Crystal & Space group & System & Theory & Remark & Result \\
\hline
orthorhombic La₂Mn₃AuSi₄ & C222, #21 & - & LDA & - & electronic DOS in a window of about ±0.4 eV centered on the Fermi energy 0.867 states/eV per atom; spin polarization near the Fermi level -17.77 %; maximum local spin moment 2.493 μ_B \\
monoclinic MoReS₄ & C2/m, #12 & - & rev-vdW-DF2 & - & electronic DOS in a window of about ±0.4 eV centered on the Fermi energy 0.407 states/eV per atom \\
trigonal W₂MoN₃ & P3m1, #156 & neutral N monovacancy (VN) (site 5 of 6), supercell size: 48 atoms & r2SCAN & - & electronic DOS in a window of about ±0.4 eV centered on the Fermi energy 0.660 states/eV per atom \\
orthorhombic WP₂ & Cmc2₁, #36 & - & r2SCAN+SOC & - & electronic DOS in a window of about ±0.4 eV centered on the Fermi energy 0.163 states/eV per atom \\
trigonal HfTiVN₃ & P3m1, #156 & neutral Hf monovacancy (v_Hf), supercell size: 24 atoms & optB88-vdW & - & electronic DOS in a window of about ±0.4 eV centered on the Fermi energy 0.410 states/eV per atom \\
trigonal TaHf₅CN₅ & P3m1, #156 & neutral N monovacancy (VN) (site 3 of 5), supercell size: 36 atoms & PBEsol & - & electronic DOS in a window of about ±0.4 eV centered on the Fermi energy 0.291 states/eV per atom \\
rhombohedral Mg₄AlSb & R-3m, #166 & Li replacing Mg (LiMg) (10-fold site), 1 in every 16 substituted & PBE & - & electronic DOS in a window of about ±0.4 eV centered on the Fermi energy 0.230 states/eV per atom \\
rhombohedral ScGeSbTe₄ & R3m, #160 & - & r2SCAN+rVV10 & doubtful & electronic DOS in a window of about ±0.4 eV centered on the Fermi energy 0.102 states/eV per atom \\
L12 Fe₃Ga & - & - & PBEsol & doubtful & electronic DOS in a window of about ±0.4 eV centered on the Fermi energy 0.651 states/eV per atom \\
monoclinic HfZr₄C₂N₃ & Cm, #8 & neutral H at an interstitial site (Hᵢ), supercell size: 30 atoms & PBE & - & electronic DOS in a window of about ±0.4 eV centered on the Fermi energy 0.260 states/eV per atom \\
L12 ScPd3 & Pm-3m & neutral Pd-on-Sc antisite, 32-atom cell & PBE & doubtful & electronic DOS in a window of about ±0.4 eV centered on the Fermi energy 0.690 states/eV per atom \\
HfTaSe₄ & - & 2D sheet & PBE & - & electronic DOS in a window of about ±0.4 eV centered on the Fermi energy 0.372 states/eV per atom \\
monoclinic TaNbTe₄Se₄ & P2, #3 & - & PBE & - & electronic DOS in a window of about ±0.4 eV centered on the Fermi energy 0.307 states/eV per atom \\
trigonal Si₃CSn₂ & P3m1, #156 & neutral native Si interstitial (Siᵢ), supercell size: 24 atoms & PBEsol & - & electronic DOS in a window of about ±0.4 eV centered on the Fermi energy 0.257 states/eV per atom \\
trigonal HfMoN₂ & P3, #143 & neutral Mo monovacancy (VMo) (3-fold site), supercell size: 36 atoms & PBEsol & - & electronic DOS in a window of about ±0.4 eV centered on the Fermi energy 0.273 states/eV per atom \\
CeMg2Si2-type BaPd₂As₂ & - & K replacing Ba (KBa), 16.7% K-doped & r2SCAN & - & electronic DOS in a window of about ±0.4 eV centered on the Fermi energy 0.536 states/eV per atom \\
β-TiCl₃ & P6₃/mcm, #193 & - & r2SCAN+rVV10 & doubtful & electronic DOS in a window of about ±0.4 eV centered on the Fermi energy 0.405 states/eV per atom \\
tetragonal Bi₂O₂Te & I4/mmm, #139 & neutral Bi monovacancy (VBi), supercell size: 25 atoms & LDA & - & electronic DOS in a window of about ±0.4 eV centered on the Fermi energy 0.327 states/eV per atom \\
lacunar spinel GaTa₄Se₈ & - & - & r2SCAN+rVV10 & doubtful & electronic DOS in a window of about ±0.4 eV centered on the Fermi energy 0.379 states/eV per atom \\
SnO & - & F substituting for O in a sheet, 5.56% F & PBEsol & - & electronic DOS in a window of about ±0.4 eV centered on the Fermi energy 0.159 states/eV per atom \\
Ni6TlAlN2 & P4/mmm & - & r2SCAN & - & electronic DOS in a window of about ±0.4 eV centered on the Fermi energy 0.477 states/eV per atom \\
NbSb2 & C2/m & W substituting for Nb, 16.7% W & PBE & - & electronic DOS in a window of about ±0.4 eV centered on the Fermi energy 0.314 states/eV per atom \\
MnPTe₃ & - & Be replacing P (BeP) in a sheet, 1 in every 6 substituted & PBEsol & - & electronic DOS in a window of about ±0.4 eV centered on the Fermi energy 0.499 states/eV per atom; spin polarization near the Fermi level 43.53 %; net spin magnetisation per cell 23.01 μ_B; maximum local spin moment 3.649 μ_B \\
orthorhombic Co₂NiSi₆ & Immm, #71 & - & PBE & - & electronic DOS in a window of about ±0.4 eV centered on the Fermi energy 0.247 states/eV per atom \\
rhombohedral Zr₂BC & R-3m, #166 & Hf replacing Zr (HfZr), 1 in every 14 substituted & PBE & - & electronic DOS in a window of about ±0.4 eV centered on the Fermi energy 0.389 states/eV per atom \\
TiVSiGe & Pm & Zn substituting for Ge, under -0.8% of biaxial strain in the (010) plane (on the ordered crystal's own axes), 1 in 6 & r2SCAN & - & electronic DOS in a window of about ±0.4 eV centered on the Fermi energy 0.612 states/eV per atom \\
AuIn2Sn2 & Fmm2 & - & r2SCAN & doubtful & electronic DOS in a window of about ±0.4 eV centered on the Fermi energy 0.445 states/eV per atom \\
trigonal Ga₄Al₂N₅P & P3m1, #156 & neutral N monovacancy (VN) (site 3 of 5), supercell size: 36 atoms & r2SCAN+SOC & - & electronic DOS in a window of about ±0.4 eV centered on the Fermi energy 0.099 states/eV per atom \\
Ti4S2Se3Te3 & P3m1 & As substituting for Te (site 3 of 3), 1 in 9 & LDA & - & electronic DOS in a window of about ±0.4 eV centered on the Fermi energy 0.719 states/eV per atom \\
Pt3Te2Se2S2 & P1 & - & PBEsol & doubtful & electronic DOS in a window of about ±0.4 eV centered on the Fermi energy 0.271 states/eV per atom \\
MnFePd3Ni3 & Pmmm & Li substituting for Pd (next to 4 Mn, 4 Ni and 4 Pd), 16.7% Li & r2SCAN & - & electronic DOS in a window of about ±0.4 eV centered on the Fermi energy 0.479 states/eV per atom; spin polarization near the Fermi level -44.02 %; net spin magnetisation per cell 20.11 μ_B; maximum local spin moment 3.979 μ_B \\
tetragonal FeCo₇ & P4/mmm, #123 & - & LDA & - & electronic DOS in a window of about ±0.4 eV centered on the Fermi energy 1.402 states/eV per atom; spin polarization near the Fermi level -21.06 %; maximum local spin moment 2.191 μ_B \\